Ba2Pd6SnP in R-3m; r2SCAN; unscreened free-carrier plasma energy ħω_p 2.86 eV; minimum principal-axis bare plasma energy ħω_p,min 2.20 eV; ħω of the lowest plasmon 10.41 eV; αs (opaque sample) 49 %; daylight transmittance of a 10 nm film 30 %; width of the hyperbolic frequency range 0.00 eV
Zn3Cu3Ni2 in #47; r2SCAN; unscreened free-carrier plasma energy ħω_p 6.17 eV; minimum principal-axis bare plasma energy ħω_p,min 5.05 eV; ħω of the lowest plasmon 11.10 eV; quasi-static Q_LSPR (−ε1/ε2) at 633 nm 0.26; αs (opaque sample) 32 %; daylight transmittance of a 10 nm film 23 %
MgIn4 in P4/mmm; r2SCAN; unscreened free-carrier plasma energy ħω_p 7.56 eV; minimum principal-axis bare plasma energy ħω_p,min 7.13 eV; ħω of the lowest plasmon 11.25 eV; quasi-static Q_LSPR (−ε1/ε2) at 633 nm 3.0; αs (opaque sample) 10 %; daylight transmittance of a 10 nm film 15 %
Sb2As in #12; r2SCAN+rVV10; unscreened free-carrier plasma energy ħω_p 8.66 eV; minimum principal-axis bare plasma energy ħω_p,min 3.69 eV; ħω of the lowest plasmon 16.42 eV; quasi-static Q_LSPR (−ε1/ε2) at 633 nm 1.5; αs (opaque sample) 15 %; daylight transmittance of a 10 nm film 15 %
La4As2SeS in #74; r2SCAN+rVV10; unscreened free-carrier plasma energy ħω_p 4.06 eV; minimum principal-axis bare plasma energy ħω_p,min 3.91 eV; ħω of the lowest plasmon 1.49 eV; transparency window width above the plasmon energy 0.47 eV; αs (opaque sample) 58 %; daylight transmittance of a 10 nm film 66 %
Au2Mg2Sb in #127; r2SCAN; unscreened free-carrier plasma energy ħω_p 6.91 eV; minimum principal-axis bare plasma energy ħω_p,min 5.98 eV; ħω of the lowest plasmon 10.20 eV; quasi-static Q_LSPR (−ε1/ε2) at 633 nm 0.53; αs (opaque sample) 23 %; daylight transmittance of a 10 nm film 15 %
Pd2Nb3 in #139; r2SCAN; unscreened free-carrier plasma energy ħω_p 5.83 eV; minimum principal-axis bare plasma energy ħω_p,min 5.13 eV; ħω of the lowest plasmon 12.11 eV; quasi-static Q_LSPR (−ε1/ε2) at 633 nm 0.37; αs (opaque sample) 33 %; daylight transmittance of a 10 nm film 18 %
CuPt6Hf in #123; r2SCAN; unscreened free-carrier plasma energy ħω_p 5.13 eV; minimum principal-axis bare plasma energy ħω_p,min 4.62 eV; αs (opaque sample) 37 %; daylight transmittance of a 10 nm film 12 %; width of the hyperbolic frequency range 0.00 eV; mean imaginary dielectric constant ε₂ due to interband transitions at wavelengths of 800 to 2500 nm 37